Computed values

HISS gives interstitial O near the interface of monoclinic HfO2(001) on amorphous SiO2 (0.3 Å into the monoclinic HfO2 from interface 2, bonded to 2 O at charge +2, bonded to 2 Hf + 1 Si at charge -2) (remark: one site in one model; shallow levels aren't counted; the defect moves or rebonds away from this site; its depth differs with its charge) a stable charge state with the Fermi level at the VBM of monoclinic HfO2 of 2 e and a stable charge with the Fermi level at the CBM of monoclinic HfO2 of -2 e.